PET-OMat-S+D3(BJ) (machine-learned potential) predicts that trigonal LaH2I [No. 164] has a heat of formation of -1.13 eV/atom.
GW (G0W0 from r²SCAN) predicts that orthorhombic NaHF2 [No. 58] has a calculated Eg^dir of 11.82 eV.
DFT (PBEsol) predicts that a (010)-oriented orthorhombic Mo2VNbB4 surface [No. 38] (6.3 Å film) has a γ_surf of 4.21 J m⁻².
hybrid DFT (HSE06) gives Zn substituting for Sn in Rh3Sn [Pm-3m] (11.1% Zn) an electronic DOS in a window of about ±0.4 eV centered on the Fermi energy of 0.577 states/eV per atom.
rVV10 gives a sheet of HfZrVS6 [P312] (2 layers) a WF of 6.06 eV.
PET-OMat-S (machine-learned potential) predicts that Ag_Pd (site 3 of 7) in orthorhombic Pd13Fe3 [No. 38] (1 in 26) has a substitution energy of 0.22 eV.
hybrid DFT (HSE06) predicts that a (001)-oriented orthorhombic Zn5FeSc6 surface [No. 71] (6.9 Å film) has an electronic DOS in a window of about ±0.2 eV centered on the Fermi energy of 0.545 states/eV per atom.
DFT (PBEsol) predicts that monoclinic Mo2Cr3V4 [No. 8] has a V/N of 12.8 A^3/atom.
HISS gives S_F in a sheet of AcFBrI (1 in 9) (remark: doubtful) an E_vac − E_CBM of 5.45 eV.
LC-ωPBE predicts that a neutral Se-on-Pb antisite (next to 4 Se and 2 Te) in Pb4Se3Te [Cmmm] (32-atom cell) has a calculated widest band gap in the vicinity of the Fermi level of 4.282 eV and a calculated ε(lowest unoccupied) − ε(highest occupied) of 4.282 eV.
DFT (PBEsol) predicts that a (110)-oriented tetragonal ZnNi4 surface [No. 87] (11.8 Å film) has a γ_surf of 2.81 J m⁻².
DFT (r2SCAN) gives hexagonal AlV3Nb2 [No. 194] a length of lattice vector a of 4.912 Å, a unit-cell parameter c of 8.718 Å, a D_calc of 6.667 g/cm³, a mean nearest-neighbor separation of 2.593 Å and a minimum atomic pair distance r_min of 2.388 Å.
DFT-LDA gives tetragonal YCaS2 [No. 123] an electronic DOS in a window of about ±0.2 eV centered on the Fermi energy of 0.292 states/eV per atom and a mean magnitude of the group velocity on the Fermi surface of 7.839 10⁵ m/s.
DFT (PBEsol) gives Zr substituting for V in VRh3 [Pm-3m] (1 in 8) a substitution energy of -1.09 eV.
MACE-MPA-0 (machine-learned potential) predicts that Pb_Sn in orthorhombic SnGa2ZnN4 [No. 25] (1 in 4) has a substitution energy of 2.10 eV.
SevenNet-0 (machine-learned potential) gives Li_Pd (site 2 of 2) in D024 Pd3Ti [No. 194] (1 in 36) a substitution energy of 0.26 eV.
DFT (r2SCAN) predicts that a 2D form of MgPSe3 has an E_vac − E_CBM of 3.78 eV.
B1WC predicts that Sb_Te in hexagonal AuRbTe [No. 194] (1 in 8) (remark: doubtful) has a cell spin magnetic moment of 0.498 μB and a max. atomic spin moment ms of 0.060 μB.
hybrid DFT (HSE06) gives hexagonal Rh2Cr [No. 194] (remark: doubtful: it includes the strain energy of another functional's geometry) a heat of formation of 0.26 eV/atom.
DFT (PBEsol) predicts that the (001) surface of AgCuAu2Sn2 [Immm] (13.5 Å film) has a WF of 4.56 eV.
DFT (r2SCAN) predicts that monoclinic NiMoB2 [No. 11] has a heat of formation of -0.36 eV/atom.
DFT-LDA predicts that the (100) surface of MgCd4S3Te2 [I-4m2] (8.6 Å film) has an IP of 5.65 eV.
DFT (PBEsol) predicts that trigonal Pd3PtTe8 [No. 164] has a V/N of 24.0 A^3/atom.
HSE12s gives monoclinic MoBr2Cl2 [No. 12] a magnetic moment per atom of 0.20 μ_B/atom.
LAK gives a neutral Sr vacancy in SrMg2Rh2 [P4/mbm] (30-atom cell, from the pure elements) (remark: doubtful: it includes the strain energy of another functional's geometry) a ΔEf of 0.55 eV.
hybrid DFT (HSE06) predicts that a (110)-oriented cubic HgF2 surface [No. 225] (3.9 Å film) has a mean nearest-neighbor separation of 2.310 Å, a geometric slab thickness excluding atomic radii of 2.069 Å and a minimum atomic pair distance r_min of 2.310 Å.
DFT (r2SCAN) predicts that a (10-10)-oriented hexagonal Zn3CuSc3Si2 surface [No. 189] (16.6 Å film) has a WF of 3.44 eV.
PET-OMat-S (machine-learned potential) gives neutral V_Mn in tetragonal Pt2MnZr [No. 139] (32-atom cell, from the pure elements) a ΔEf of 0.59 eV.
hybrid DFT (HSE06) gives a (110)-oriented cubic BiAgSrBa surface [No. 216] (11.5 Å film) an IP of 2.99 eV.
hybrid DFT (HSE06) predicts that a (010)-oriented monoclinic Al2Fe2La2C surface [No. 12] (4.2 Å film) has an electronic DOS in a window of about ±0.2 eV centered on the Fermi energy of 0.533 states/eV per atom.
DFT (r2SCAN) gives a (110)-oriented orthorhombic NiIr3 surface [No. 47] (6.5 Å film) an electronic DOS in a window of about ±0.2 eV centered on the Fermi energy of 1.431 states/eV per atom.
AK13 predicts that a neutral Se vacancy (next to 2 Cd and 2 Zn) in CdZn4Se2Te3 [Cm] (30-atom cell) has a calculated widest band gap in the vicinity of the Fermi level of 1.828 eV and a calculated ε(lowest unoccupied) − ε(highest occupied) of 1.828 eV.